formula & symmetry & case & method & theoretical direct gap E$_g$,dir [eV] \\
\hline
Mo$_4$SSe$_7$ & Cm, No. 8 & uniaxially strained by +1.6% along [010] & HSE06@PBE & 1.647 \\